| Formula | Case | Theory | Remark | A_iso(¹¹⁵In) [MHz] | b(¹¹⁵In) (A∥ = a + 2b) [MHz] |
|---|---|---|---|---|---|
| cubic diindium trioxide | Mo_{In}-Al_{In} associate, charge +1, spin 1, on the In site with 6 O at a mean 2.18 Å and the In site with 6 O at a mean 2.19 Å, about C1 symmetry, nucleus: In with 6 O at 2.12 to 2.26 Å, 3.3 Å from the atom with the most spin | DD-PBE0 on HSE06 geometries | the isotropic part lacks core polarization | 115 | 1.78 |